La₂AuSn₂ in C2/m / r2SCAN / relative change in magnetic moment per unit volumetric strain, (dM/M)/(dV/V) 0.62 / bulk modulus (K) 68.4 GPa
VFe₂Pd₉ in P4/mmm / r2SCAN / relative change in magnetic moment per unit volumetric strain, (dM/M)/(dV/V) 0.33 / bulk modulus (K) 187 GPa
V3ZnC in Cmcm / r2SCAN / relative change in magnetic moment per unit volumetric strain, (dM/M)/(dV/V) 18.6 / bulk modulus (K) 178 GPa
Sc2Te in I4/mmm / r2SCAN / relative change in magnetic moment per unit volumetric strain, (dM/M)/(dV/V) 1.61 / bulk modulus (K) 74.5 GPa
CaCoN3 in Pmma / r2SCAN / relative change in magnetic moment per unit volumetric strain, (dM/M)/(dV/V) 0.84 / bulk modulus (K) 64.7 GPa
PaSb₂ in P4/nmm / r2SCAN+rVV10 / relative change in magnetic moment per unit volumetric strain, (dM/M)/(dV/V) 24.6 / bulk modulus (K) 78.6 GPa
brownmillerite-type Ca₂MnAlO₅ / r2SCAN+U / relative change in magnetic moment per unit volumetric strain, (dM/M)/(dV/V) 0.17 / bulk modulus (K) 141 GPa
CeAgPb in P63mc / r2SCAN / relative change in magnetic moment per unit volumetric strain, (dM/M)/(dV/V) -0.05 / bulk modulus (K) 60.2 GPa
Cr₄GeSe₈ in F4̄3m / r2SCAN / relative change in magnetic moment per unit volumetric strain, (dM/M)/(dV/V) 0.51 / bulk modulus (K) 53.7 GPa
ThCo₂As₂ in P4/nmm / r2SCAN / relative change in magnetic moment per unit volumetric strain, (dM/M)/(dV/V) 2.05 / bulk modulus (K) 157 GPa
Ca₃Ni₂Pt₇ in R3̄m / r2SCAN / relative change in magnetic moment per unit volumetric strain, (dM/M)/(dV/V) 3.47 / bulk modulus (K) 153 GPa
TiFeCo₄ in F4̄3m / r2SCAN / relative change in magnetic moment per unit volumetric strain, (dM/M)/(dV/V) 0.78 / bulk modulus (K) 187 GPa
LuCo₂Ge₂ in I4/mmm / r2SCAN / relative change in magnetic moment per unit volumetric strain, (dM/M)/(dV/V) 11.6 / bulk modulus (K) 117 GPa
VPd2Au6 in C2/m / r2SCAN / relative change in magnetic moment per unit volumetric strain, (dM/M)/(dV/V) 0.52 / bulk modulus (K) 154 GPa
MnIr₃Al₄ in Pmmm / r2SCAN / relative change in magnetic moment per unit volumetric strain, (dM/M)/(dV/V) 1.71 / bulk modulus (K) 192 GPa
Sc₄Al₃ in P6/mmm / r2SCAN / relative change in magnetic moment per unit volumetric strain, (dM/M)/(dV/V) 2.51 / bulk modulus (K) 74.6 GPa
Ba₂CuGa₃ in Pmm2 / r2SCAN / relative change in magnetic moment per unit volumetric strain, (dM/M)/(dV/V) -0.50 / bulk modulus (K) 40.6 GPa
Fe₅CoRh₂ in I4/mmm / r2SCAN / relative change in magnetic moment per unit volumetric strain, (dM/M)/(dV/V) 0.32 / bulk modulus (K) 206 GPa
Sc₂Rh₄GaSn in R3̄m / r2SCAN / relative change in magnetic moment per unit volumetric strain, (dM/M)/(dV/V) 9.64 / bulk modulus (K) 174 GPa
HfTi₃Fe₂ in P4/mmm / r2SCAN / relative change in magnetic moment per unit volumetric strain, (dM/M)/(dV/V) 4.36 / bulk modulus (K) 108 GPa
La4CBiSb in Cmcm / r2SCAN+rVV10 / relative change in magnetic moment per unit volumetric strain, (dM/M)/(dV/V) 0.93 / bulk modulus (K) 56.5 GPa
Sr₂MnPt₃Sb₄ in P4̄m2 / r2SCAN / relative change in magnetic moment per unit volumetric strain, (dM/M)/(dV/V) 0.32 / bulk modulus (K) 86.1 GPa
NbCoRuRh in Pmmm / r2SCAN / relative change in magnetic moment per unit volumetric strain, (dM/M)/(dV/V) 2.20 / bulk modulus (K) 237 GPa
Y3WAl3Ge2 in P-62m / r2SCAN / relative change in magnetic moment per unit volumetric strain, (dM/M)/(dV/V) 0.92 / bulk modulus (K) 92.1 GPa
ScTi₃Fe₈ in R3m / r2SCAN / relative change in magnetic moment per unit volumetric strain, (dM/M)/(dV/V) 1.06 / bulk modulus (K) 138 GPa
Fe2SbAs3 in Pm / r2SCAN / relative change in magnetic moment per unit volumetric strain, (dM/M)/(dV/V) 2.69 / bulk modulus (K) 92.7 GPa
Ba3Sr3Zn2In in P-62m / r2SCAN / relative change in magnetic moment per unit volumetric strain, (dM/M)/(dV/V) 0.19 / bulk modulus (K) 18.2 GPa
HfZrCr₄ in F222 / r2SCAN / relative change in magnetic moment per unit volumetric strain, (dM/M)/(dV/V) 3.02 / bulk modulus (K) 69.2 GPa
V₄FeRu₅ in P4/mmm / r2SCAN / relative change in magnetic moment per unit volumetric strain, (dM/M)/(dV/V) 2.46 / bulk modulus (K) 246 GPa
MnFeGa₁₂ in Pm / r2SCAN / relative change in magnetic moment per unit volumetric strain, (dM/M)/(dV/V) 2.09 / bulk modulus (K) 59.0 GPa
TiMnSi₂ in Pbam / r2SCAN / relative change in magnetic moment per unit volumetric strain, (dM/M)/(dV/V) 3.08 / bulk modulus (K) 155 GPa
Mo₃Cr₃C in Fd3̄m / r2SCAN / relative change in magnetic moment per unit volumetric strain, (dM/M)/(dV/V) 7.86 / bulk modulus (K) 222 GPa